We ran r²SCAN ΔSCF on r²SCAN+rVV10 geometries on a Si atom (in C4H13N2Si; bonded to H and 2 N, and to O of the surface) of the adsorbed product of the step SiH(NMe2)3 → SiH(NMe2)2* + NMe2* on bare monoclinic HfO2(-111) (coverage 0.76 per nm²) (remark: not checked against measurements; the product may have lower forms) and found that its Si 2p3/2 core-level binding energy shift relative to Si bonded to H and 3 N in SiH(NMe2)3 vapor is 1.37 eV, its initial-state part of the Si 2p3/2 shift (relative to Si bonded to H and 3 N in gaseous SiH(NMe2)3) is 2.44 eV and its final-state (screening) part of the Si 2p3/2 shift (relative to Si bonded to H and 3 N in gaseous SiH(NMe2)3) is -1.07 eV.
When a C atom (in a molecule with no bond to the surface; bonded to O and Co; one of 6 alike) of intact adsorbed dicobalt hexacarbonyl tert-butylacetylene on α-cristobalite SiO2(101) with 4.9 single silanols per nm² (coverage 0.61 per nm²) is calculated with PBEsol ΔSCF on r²SCAN+rVV10 geometries (remark: its lab check passed, but had no case like this; less sure, as electrons probably drifted into a level that the hole pulls down), the BE(C 1s) relative to E_vac of the surface prior to adsorption (single-line experimental calibration) is 292.84 eV.
We ran HSE06 hybrid DFT on the F–vacancy complex (F_O–V_O) in zircon-type ZrSiO4 (charge 0, spin 1/2, about Cs symmetry, nucleus: F with 2 Zr at 2.09 to 2.28 Å and 1 Si at 2.33 Å, part of the defect, 2.33 Å from the atom with the most spin) (remark: this charge is never the stable one; in a test radical the isotropic part was over 25% off the all-electron value) and found that its smallest-magnitude principal value of the ¹⁹F hyperfine tensor is 346 MHz, its intermediate-magnitude principal value of the ¹⁹F hyperfine tensor is 347 MHz, its ¹⁹F principal hyperfine coupling constant (largest in magnitude) is 485 MHz and its core-electron contribution A1c to the ¹⁹F Fermi contact term is -22.8 MHz.
We ran LAK on r²SCAN geometries on a Zn atom (bonded to 4 O; 3.32 Å from the defect) at an O vacancy (charge +2; the missing O was bonded to 4 Zn; nearest metals Zn at 2.2 Å, Zn at 2.2 Å, Zn at 2.3 Å, Zn at 2.6 Å and In at 2.9 Å) in non-crystalline In-Zn oxide of metal composition In:Zn = 1:5 (remark: such values missed their lab check; a learned potential made the glass) and found that its nuclear quadrupole coupling constant C_Q of ⁶⁷Zn is 28.5 MHz.
We ran PBE0-D3(BJ)/SMD//B3LYP-D4 on the cleavage of the Ge–Ge bond in the Ge cluster model Ge(GeH3)(OH)F-GeH3 by aqueous OH⁻ (with 3 extra explicit water molecules and 1 M etchant, via an associative route) (remark: this method missed its lab check) and found that its relative Gibbs energy of the pre-reactive complex (25 °C, separated reactants as zero) is 0.8 kJ/mol, its free energy of TS1 (Ge–O formation with H transfer) relative to the isolated reactants at 25 °C is 24.0 kJ/mol, its ΔG(INT1, adduct) at 25 °C relative to separated reactants is -4.6 kJ/mol, its ΔG‡ of TS2 (Ge–Ge scission, 25 °C) measured from the separated reactants is 53.9 kJ/mol, its second-intermediate free energy referenced to the free reactants (bond broken, entering group bonded to the centre, 25 °C) is 48.0 kJ/mol and its Gibbs energy ΔG of transition state 3 (hydrogen transfer step) with respect to infinitely separated reactants at 25 °C is 66.0 kJ/mol.
We ran ωB97M-V//ωB97X-D3(BJ) on the gas-phase reaction MoO2(acac)2 + NH3 ⟶ Mo(NH2O)(acac)2(OH), an addition (acac: acetylacetonate) (remark: not checked against measurements) and found that its ΔrH(298 K) is 144.9 kJ/mol, its Gibbs free energy change for the reaction at 100 °C and 1 bar is 196.7 kJ/mol, its Gibbs free energy change for the reaction at 200 °C and 1 bar is 211.0 kJ/mol, its Gibbs free energy change for the reaction at 300 °C and 1 bar is 225.3 kJ/mol and its Gibbs free energy change for the reaction at 400 °C and 1 bar is 239.4 kJ/mol.
When aqueous [PbBr(H2O)4]⁺ (roughly square pyramidal, singlet) is calculated with ωB97M-V/SMD//B3LYP-D4 with no outer waters, the partial charge on Pb from IAO population analysis is 1.21 e, the net charge on the Br ligand from IAO population analysis is -0.65 e, the average IAO charge per water ligand is 0.11 e and the partial charge on the most positive H atom from intrinsic atomic orbital analysis is 0.428 e.
We ran r²SCAN on r²SCAN+rVV10 geometries on a surface Zn atom (bonded to 3 O, and to O of the adsorbate; 1.4 Å below the adsorbate-free surface's top heavy atom) beside the adsorbed product of the step O-GaMe2* + H2O → O-GaMe(OH)* + CH4 (earlier: GaMe3 binds at O-H and loses Me as CH4) on hydroxylated wurtzite ZnO(0001) (5.6 bridging OH/nm²) (coverage 0.92 × 10¹⁴ cm⁻²) (remark: the slab has an unscreened polarization field; the product may have lower forms) and found that its Bader charge on Zn in the ground state is 1.29 e and its final-state Bader charge of Zn, including the core-hole charge is 1.88 e.
We ran HISS on a Ga DB (N_3 back-bonds) with added H, Si3N4 on polar GaN, near-interface (depth 0.6 Å in the GaN, Ga-polar (0001) face against Si3N4, interface 1) (remark: one site in one model; a lower structure may be missing; the passivant doesn't stay bonded at the defect; a form with H as a separate proton is probably lower; the defect moves or rebonds away from this site; the same calculation in HSE06 missed its lab check) and found that its trap energy ET − EV for the 0/-2 transition, with respect to the GaN valence band is 3.73 eV.
We ran rev-vdW-DF2 on cyclic C(CH2O)CHCHCHCH adsorbed on the Pt(111) surface and found that its d(O_ads–Pt_surf), shortest is 2.01 angstrom, its d(C_ads–Pt_surf), shortest is 2.10 angstrom, its intra-adsorbate O–C bond length is 1.40 angstrom and its longest C-C bond length in the adsorbate is 1.51 angstrom.
We ran G0W0@ωB97X-D3(BJ)//ωB97X-D3(BJ) on gaseous Se(NMe2) (name: (dimethylamido)selenium) (remark: not checked against measurements) and found that its binding energy of occupied level 1, counted from the highest, with levels of like energy grouped is 7.9 eV, its binding energy of occupied level 2, counted from the highest, with levels of like energy grouped is 8.3 eV, its binding energy of occupied level 3, counted from the highest, with levels of like energy grouped is 8.6 eV, its binding energy of occupied level 4, counted from the highest, with levels of like energy grouped is 9.8 eV, its binding energy of occupied level 5, counted from the highest, with levels of like energy grouped is 11.2 eV and its binding energy of occupied level 6, counted from the highest, with levels of like energy grouped is 12.9 eV.
When Ge on Al's site next to Li on Al's site in wurtzite AlN (space group P63mc) (charge 0, spin 1/2, about Cs symmetry, nucleus: Ge with 4 N at 1.82 to 1.89 Å, part of the defect, 4.93 Å from the atom with the most spin) is calculated with PBEsol on HSE06 geometries, the ⁷³Ge NQCC (eQV_zz/h) is 20.7 MHz and the local spin population from Voronoi analysis is 0.001 electrons.
When a single cobalt adatom on Mo(110) whose surface layer is a quarter Pb is calculated with r²SCAN+rVV10 (remark: the added element's arrangement is assumed), the nearest-neighbour distance to Mo at the saddle point for the most facile hop is 2.35 angstrom, the height above the topmost atom of the clean surface at the saddle point of the lowest-barrier hop is 1.46 angstrom, the q_Bader(TS), lowest-barrier hop is 0.03 e and the magnitude of the adatom's Hirshfeld spin moment at the transition state of the lowest-barrier hop is 2.08 μ_B.
When Zn substituting for Al near the a-Al2O3/a-InGaZn4O7 interface (0.9 Å from interface 2 in a-Al2O3, coordinated by 5 O) is calculated with HSE06 hybrid DFT (remark: one site in one model; involves a charge at which the stack's own anions bond to each other; not converged with the cell's size; this method missed its lab check), the effective electron correlation energy, U_eff, of the defect in charge state 0 is 0.20 eV.
We ran PBEsol on rescaled r²SCAN geometries on argon trapped by the nitrogen vacancy in hexagonal TaN (space group P-6m2, No. 187) (Ar coordinated by 6 Ta and 8 N, vacancy formation energy included, Ar referenced to Ar gas and removed N to elemental N) (remark: not checked against measurements) and found that its energy of solution ΔE_sol (ZPE not included) is 13.72 eV and its ΔE_sol (with r2SCAN ZPE correction) is 13.79 eV.
When InMe3 adsorbed on bare β-Si3N4(10-10) (coverage 0.76 per nm², reacted: split into InCH3 (on N) and 2 × CH3 (on Si), 2 In-C bonds opened) is calculated with ωB97M-V//r²SCAN+rVV10 (remark: not checked against measurements), the adsorption energy with surface reaction, referenced to the gas-phase molecule (exothermic negative) is -7.44 eV.